Simulation summary

## amorphous phase of In-Ga-Zn-O with 5:1:6 cation stoichiometry, H atom (neighbours Zn at 1.60 Å (which has 3 O), Zn at 1.72 Å (4 O); nearest O at 2.66 and 2.70 Å) at interstitial H (charge -1; as H on metal; nearest metals Zn at 1.6 Å, Zn at 1.7 Å, In at 3.1 Å, In at 3.4 Å and Zn at 3.4 Å)
HSE06 on r²SCAN geometries results
remark: such values missed their lab check, which had only other elements; a learned potential made the glass; usually not the lowest form at this charge; includes a lasting rearrangement of the glass
quadrupolar coupling C_Q(²H): 0.070 MHz
quadrupolar asymmetry: 0.47

## amorphous oxide of Ga and Zn in the atomic ratio 1:5, H atom (of a hydroxyl; nearest O at 0.965 and 2.69 Å; its O has Zn at 2.05 Å (which has 4 O), Zn at 2.13 Å (4 O), Zn at 2.47 Å (5 O)) at interstitial H (charge -1; as a hydroxyl; nearest metals Zn at 2.4 Å, Zn at 2.6 Å, Zn at 2.7 Å, Zn at 2.7 Å and Zn at 2.7 Å)
r²SCAN results
remark: such values missed their lab check, which had only other elements; a learned potential made the glass; metals trap two of the electrons, and in HSE06 such forms are almost never as stable as charge +1; includes a lasting rearrangement of the glass
quadrupolar coupling C_Q(²H): 0.308 MHz
quadrupolar asymmetry: 0.02

## amorphous phase of In-Ga-Zn-O with 1:3:2 cation stoichiometry, H atom (neighbours Ga at 1.67 Å (which has 3 O), Ga at 1.85 Å (3 O); nearest O at 2.69 and 2.70 Å) at an O vacancy holding one H (charge +1; as H on metal; the missing O was bonded to 2 Ga and 1 Zn; nearest metals Ga at 1.8 Å, Ga at 1.9 Å, Zn at 2.2 Å, Ga at 2.9 Å and Zn at 3.4 Å)
r²SCAN results
remark: such values missed their lab check, which had only other elements; a learned potential made the glass
quadrupolar coupling C_Q(²H): 0.074 MHz
quadrupolar asymmetry: 0.15

## amorphous oxide of In and Ga in the atomic ratio 1:2, H atom (neighbours Ga at 1.56 Å (which has 4 O); nearest O at 2.62 and 2.63 Å; H at 2.29 Å) at an O vacancy holding two H (charge 0; as two H on metals; the missing O was bonded to 3 Ga; nearest metals Ga at 1.9 Å, Ga at 2.3 Å, Ga at 2.4 Å, Ga at 2.9 Å and Ga at 3.0 Å)
HSE06 on r²SCAN geometries results
remark: such values missed their lab check, which had only other elements; a learned potential made the glass
quadrupolar coupling C_Q(²H): 0.078 MHz
quadrupolar asymmetry: 0.09

## amorphous oxide of In and Zn in the atomic ratio 1:1, H atom (neighbours Zn at 1.61 Å (which has 3 O), In at 2.04 Å (6 O); nearest O at 2.47 and 2.65 Å) at interstitial H (charge -1; as H on metal; nearest metals Zn at 1.6 Å, In at 2.0 Å, In at 2.7 Å, Zn at 2.7 Å and Zn at 2.8 Å)
r²SCAN results
remark: such values missed their lab check, which had only other elements; a learned potential made the glass; usually not the lowest form at this charge; includes a lasting rearrangement of the glass
quadrupolar coupling C_Q(²H): 0.067 MHz
quadrupolar asymmetry: 0.21

## amorphous oxide of Ga and Zn in the atomic ratio 1:2, H atom (neighbours Zn at 1.67 Å (which has 3 O), Zn at 1.76 Å (3 O); nearest O at 2.72 and 2.75 Å) at interstitial H (charge -1; as H on metal; nearest metals Zn at 1.7 Å, Zn at 1.8 Å, Zn at 2.7 Å, Zn at 3.0 Å and Zn at 3.3 Å)
HSE06 on r²SCAN geometries results
remark: such values missed their lab check, which had only other elements; a learned potential made the glass; usually not the lowest form at this charge; includes a lasting rearrangement of the glass
quadrupolar coupling C_Q(²H): 0.074 MHz
quadrupolar asymmetry: 0.09

## amorphous In-Ga-Zn oxide (In:Ga:Zn = 3:1:2), H atom (of a hydroxyl; nearest O at 1.005 and 1.62 Å; its O has In at 2.08 Å (which has 6 O), In at 2.13 Å (6 O), Zn at 2.15 Å (5 O)) at interstitial H (charge +1; as a hydroxyl; nearest metals In at 2.5 Å, Ga at 2.5 Å, In at 2.6 Å, In at 2.7 Å and Zn at 2.8 Å)
HSE06 on r²SCAN geometries results
remark: such values missed their lab check, which had only other elements; a learned potential made the glass
quadrupolar coupling C_Q(²H): 0.180 MHz
quadrupolar asymmetry: 0.03

## In2O3 in the amorphous state, H atom (of a hydroxyl; nearest O at 1.004 and 1.67 Å; its O has In at 2.22 Å (which has 6 O), In at 2.24 Å (4 O), In at 2.46 Å (6 O)) at interstitial H (charge -1; as a hydroxyl; nearest metals In at 2.5 Å, In at 2.6 Å, In at 2.7 Å, In at 2.8 Å and In at 2.9 Å)
HSE06 on r²SCAN geometries results
remark: such values missed their lab check, which had only other elements; a learned potential made the glass; it may ionize in a larger cell; metals trap two of the electrons, and in HSE06 such forms are almost never as stable as charge +1; includes a lasting rearrangement of the glass
quadrupolar coupling C_Q(²H): 0.186 MHz
quadrupolar asymmetry: 0.05

## InGaZnO4 in the amorphous state, H atom (neighbours Zn at 1.62 Å (which has 4 O), Zn at 1.70 Å (2 O); nearest O at 2.63 and 2.67 Å) at an O vacancy with one H 2.1 Å away (charge -1; as H on metal; the missing O was bonded to 1 Ga and 2 Zn; the metals nearest to the vacant site are Zn at 1.4 Å, Ga at 1.6 Å, Zn at 2.8 Å, Zn at 3.4 Å and Zn at 3.6 Å)
r²SCAN results
remark: such values missed their lab check, which had only other elements; a learned potential made the glass; metals trap two of the electrons, and in HSE06 such forms are almost never as stable as charge +1
quadrupolar coupling C_Q(²H): 0.079 MHz
quadrupolar asymmetry: 0.20

## amorphous oxide of In and Zn in the atomic ratio 1:5, H atom (neighbours Zn at 1.66 Å (which has 2 O), Zn at 1.69 Å (3 O); nearest O at 2.59 and 2.60 Å) at an O vacancy holding two H (charge 0; as two H on metals; the missing O was bonded to 4 Zn; nearest metals Zn at 1.7 Å, Zn at 2.0 Å, Zn at 2.1 Å, Zn at 2.6 Å and In at 3.1 Å)
HSE06 on r²SCAN geometries results
remark: such values missed their lab check, which had only other elements; a learned potential made the glass
quadrupolar coupling C_Q(²H): 0.047 MHz
quadrupolar asymmetry: 0.67

## amorphous oxide of Ga and Zn in the atomic ratio 1:1, H atom (neighbours Ga at 1.54 Å (which has 3 O); nearest O at 2.87 and 2.88 Å) at an O vacancy holding two H (charge 0; as two H on metals; the missing O was bonded to 2 Ga and 1 Zn; nearest metals Ga at 1.7 Å, Ga at 2.9 Å, Ga at 3.1 Å, Zn at 3.6 Å and Ga at 3.7 Å)
r²SCAN results
remark: such values missed their lab check, which had only other elements; a learned potential made the glass; includes a lasting rearrangement of the glass
quadrupolar coupling C_Q(²H): 0.080 MHz
quadrupolar asymmetry: 0.04

## Ga2O3 in the amorphous state, H atom (neighbours Ga at 1.60 Å (which has 3 O); nearest O at 2.56 and 2.64 Å) at an O vacancy holding two H (charge +2; as one H on metal and a hydroxyl; the missing O was bonded to 3 Ga; nearest metals Ga at 1.9 Å, Ga at 2.3 Å, Ga at 2.5 Å, Ga at 2.7 Å and Ga at 2.9 Å)
HSE06 on r²SCAN geometries results
remark: such values missed their lab check, which had only other elements; a learned potential made the glass
quadrupolar coupling C_Q(²H): 0.066 MHz
quadrupolar asymmetry: 0.05